According to r2SCAN, Ir₂Ti₃W in Cmmm, No. 65 has a reflectivity (450 nm) of 58 %, a reflectivity (550 nm) of 64 %, a reflectivity (633 nm) of 64 % and a reflectivity (650 nm) of 63 %.
At the r2SCAN level, Al₂Ca₃Ga₃ in Cmcm, No. 63 shows a principal EFG component Vzz at the Al site of 0.85 ×10²¹ V/m², an Al quadrupolar asymmetry parameter ηQ of 0.90, an Al NQCC (absolute value) of 3.01 MHz and a maximum aluminum nuclear quadrupole resonance (NQR) frequency of 0.809 MHz.
At the r2SCAN level, CuF₆Mg in R3̄, No. 148 shows a Cu–F nearest-neighbor distance of 1.82 Å and a Mg–F nearest-neighbor distance of 1.99 Å.
Experiment gives In2Se3 (phase not stated) a formation enthalpy of -345.6 kJ/mol (298 K). At the r²SCAN+rVV10 level, In2Se3 in R-3c shows a formation enthalpy of -0.65 eV atom⁻¹.
According to r2SCAN, Nb2P5 in Pnma has a 400–700 nm absorption cross section per volume of a sphere in water in the small-particle limit of 7.8 μm²/μm³ and a 700–1350 nm absorption cross section per volume of a sphere in water in the small-particle limit of 4.1 μm²/μm³.
According to r2SCAN, CaPtZr in P4/nmm, No. 129 has a width of the hyperbolic region of 0.00 eV and an average interband ε₂ between 800 and 2500 nm of 14.
According to r2SCAN, As₂MnNaTc in I4̄m2, No. 119 has a saturation magnetisation μ_0M_s of 0.40 T and a spin polarization P at the Fermi energy of -33 %.
According to r2SCAN, Pd5Au2Zn2 in C2/m has a ħω_p (intraband, unscreened) of 5.16 eV, a lowest of the three principal unscreened plasma energies of 4.64 eV, a Q_LSP (−ε′/ε″) at 633 nm of 0.43, a solar absorptance αs (opaque) of 35 %, a luminous transmittance of a 10 nm thick film of 26 % and a width of the hyperbolic region of 0.00 eV.
At the r2SCAN level, RhH (rhodium monohydride) in Fm3̄m, No. 225 shows a 400–700 nm absorption cross section per volume of a sphere in water in the small-particle limit of 20 μm²/μm³ and a 700–1350 nm absorption cross section per volume of a sphere in water in the small-particle limit of 4.1 μm²/μm³.
At the r2SCAN level, CuSe₃TlZr in Cmcm, No. 63 shows a shear modulus G of 22.8 GPa, an elastic modulus (E) of 57.6 GPa, a lateral contraction ratio ν of 0.26, a density ρ of 6.84 g/cm3, a modulus of hydrostatic compression of 37.8 GPa and a universal anisotropy of 2.0.
At the r2SCAN level, AlCu₈Ga₂ in C2/m, No. 12 shows a 400–700 nm absorption cross section per volume of a sphere in water in the small-particle limit of 20 μm²/μm³ and a 700–1350 nm absorption cross section per volume of a sphere in water in the small-particle limit of 2.0 μm²/μm³.
According to r2SCAN, BiRh₂Y in P4/mmm, No. 123 has a net spin moment of 0.12 μB per atom.
At the r²SCAN+rVV10 level, PbSnS3 in Pnma shows a number of electrons in occupied 3p states per S atom of 4.6 and an occupied S 3p band center relative to the valence band maximum of -2.39 eV.
According to r2SCAN, CdGeO₆Te in P3̄1c, No. 163 has an energy above hull (E_hull) of 0.0 meV per atom, a cohesive energy (E_coh) of 4.14 eV atom⁻¹, a density ρ of 6.30 g/cm3 and an E_form (SOC) of -1.432 eV atom⁻¹.
At the r2SCAN level, Bi₂MoO₆ in I4̄2m, No. 121 shows a modulus of hydrostatic compression of 115 GPa.
At the r2SCAN level, WMnIr2 in P4/mmm shows a ⟨q_Bader⟩(W) of 1.00 e, a ⟨q_Bader⟩(Mn) of 0.70 e and a ⟨q_Bader⟩(Ir) of -0.85 e.
At the r2SCAN level, hexagonal plutonium(III) hydride in P6₃/mmc, No. 194 shows a CBM effective mass of 0.42 m₀.
At the r²SCAN+rVV10 level, Br₆Fr₂InNa in Fm3̄m, No. 225 shows a formation enthalpy of -1.62 eV atom⁻¹.
According to r2SCAN, LaMg₂Sc in P4/mmm, No. 123 has a L* value of 84, a CIELAB a* of 0.00, a CIELAB b* of 5 and a colour coordinate C* (CIELAB) of 5.
According to r2SCAN, ZrAs (zirconium monoarsenide) in Fm3̄m, No. 225 has a reflectance trough wavelength of 630 nm and a reflectivity at the dip of 35 %.
At the r²SCAN+U level, YFeO3 in P63/mmc shows a density of states effective mass for electrons of 15 m₀, an effective density of states for electrons at T = 300 K of 1.4e+21 cm⁻³, an energy difference from the first conduction band to the next with the same spin of 0.00 eV, a mh of 4.4 m₀, a density of states effective mass of holes of 13 m₀ and an effective density of states at the valence band edge at 300 K of 1.1e+21 cm⁻³.
According to r2SCAN, Nb₃Se₂Ta in C2/m, No. 12 has a N(EF) including spin-orbit coupling of 0.49 per eV per atom.
According to r2SCAN, BiC₂Hf₄S in P6̄m2, No. 187 has a calculated band gap Eg of 0.00 eV.
At the r²SCAN+rVV10 level, CaLa₆Te₈ in Fm3̄m, No. 225 shows a plasma frequency ωp of 3.50 eV, an rms band velocity at the Fermi level of 6.88 ×10⁵ m/s and a figure of merit ρ0λ of 28.3 ×10⁻¹⁶ Ω m².
At the r2SCAN level, AcCs₃F₇ in Cm, No. 8 shows a number of electrons in occupied 5p states per Cs atom of 5.9, an occupied Cs 5p band center relative to the valence band maximum of -4.88 eV, a number of electrons in occupied 6d states per Ac atom of 0.9, an occupied Ac 6d band center relative to the valence band maximum of -1.49 eV, a number of electrons in occupied 5f states per Ac atom of 0.4 and an occupied Ac 5f band center relative to the valence band maximum of -1.04 eV.
At the r2SCAN level, Nb₂Rh₉V in P4/mmm, No. 123 shows a number of electrons in occupied 4d states per Nb atom of 4.0, a band center ε_4d − EF of occupied Nb states of -3.31 eV, a number of electrons in occupied 3d states per V atom of 3.7, a band center ε_3d − EF of occupied V states of -2.40 eV, a number of electrons in occupied 4d states per Rh atom of 8.2 and a band center ε_4d − EF of occupied Rh states of -3.11 eV.
At the r2SCAN level, Mg4IrIn3 in P4/mmm shows a L* value of 89, a CIELAB a* of 4, a CIELAB b* of 0.00 and a colour coordinate C* (CIELAB) of 4.
At the r2SCAN level, the 193Ir Mössbauer spectrum of Ga₅IrSr in P4/mmm, No. 123 shows an Ir IS vs. Ir metal of 0.08 mm/s.
According to r2SCAN, Ag₂O₂Zn in P4₃2₁2, No. 96 has a principal EFG component Vzz at the O site of 2.03 ×10²¹ V/m², an O quadrupolar asymmetry parameter ηQ of 0.53, an O NQCC (absolute value) of 1.26 MHz and a maximum oxygen nuclear quadrupole resonance (NQR) frequency of 0.359 MHz.
According to r²SCAN+rVV10, InSnTe₃ in P3̄1m, No. 162 has a bulk elastic modulus of 25 GPa.
At the r2SCAN level, GeRh₂SiZn₄ in P6̄m2, No. 187 shows a ħω_p (intraband, unscreened) of 5.69 eV, a lowest of the three principal unscreened plasma energies of 2.23 eV, a lowest plasmon frequency of 17.62 eV, a solar absorptance αs (opaque) of 46 %, a luminous transmittance of a 10 nm thick film of 30 % and a width of the hyperbolic region of 0.35 eV.
At the r2SCAN level, Sc4Ge2C in I4/mmm shows a mean atomic volume of 19.0 A^3/atom.